Calculated properties

| Formula | Space group | Method | ΔH_mix relative to SnSiO4 (C2) and SnGeO4 (C2) [meV per atom] |
|---|---|---|---|
| Ge1 O8 Si1 Sn2 | No. 1 | PBE | 3.761 |